Ru(0001) with a terrace F density of 8.9 per nm², etch step *RuF4 + *F → RuF5(g) (the Ru is an adatom, and takes F from the terrace), lateral cell area of 1.01 nm² by RPBE//r2SCAN+rVV10 (remark: not checked against measurements; its electronic state is in doubt) => ΔE<sub>r</sub> to the lowest-energy adsorbed product found -0.38 eV
reaction Al(CH3)2(Cp)* → Al(CH3)(Cp)* + CH3* on Al/Ni-terminated NiAl(110) by r2SCAN+rVV10//rev-vdW-DF2 (remark: this method puts whole depositions too far uphill) => ΔE<sub>r</sub> (each adsorbed species calculated separately) 0.30 eV
clean (110) facet of Mo, reaction [C5H7O2]* + Mo(PhEt)2 → [C5H7O2]Mo(PhEt)* + PhEt (Mo(PhEt)2 = bis(ethylbenzene)molybdenum) at a full inhibitor layer of acetylacetone (enol) (bound by Hacac → C5H7O2* + ½ H2; 3.3 per nm²), lateral cell area: 1.54 nm² by r2SCAN+rVV10 (remark: not checked against measurements) => E(separated products) − E(separated reactants) 1.63 eV
elementary step CH<sub>3</sub>C(O)CHCHCHC* + O* → CH<sub>2</sub>C(O)CHCHCHC* + OH* on Rh(211) by RPBE//rev-vdW-DF2 (remark: not checked against measurements) => ΔE<sub>r</sub> (each adsorbed species calculated separately) 0.21 eV